Calculated properties

## Sc3RuCo2Sn3 in P-62m, substitutional In on the Sn site (In_Sn), substitution level 1/9
DFT-PBEsol results
density of states N(E) averaged over approximately EF ± 0.4 eV: 0.779 states/eV per atom
DOS spin polarization near EF: -7.28 %
cell spin magnetic moment: 0.995 μB
largest local spin magnetic moment μ_spin: 0.301 μB